Computed values

Zr4Sc5 (#139) / DFT (r2SCAN) / scandium 3d density of states at the Fermi energy per eV per scandium atom 0.83 / zirconium 4d density of states at the Fermi energy per eV per zirconium atom 1.15
GaRh2La2 (#15) / DFT (r2SCAN) / lanthanum 5d density of states at the Fermi energy per eV per lanthanum atom 0.48 / lanthanum 4f density of states at the Fermi energy per eV per lanthanum atom 0.054 / rhodium 4d density of states at the Fermi energy per eV per rhodium atom 0.27 / gallium 4s density of states at the Fermi energy per eV per gallium atom 0.030 / gallium 4p density of states at the Fermi energy per eV per gallium atom 0.37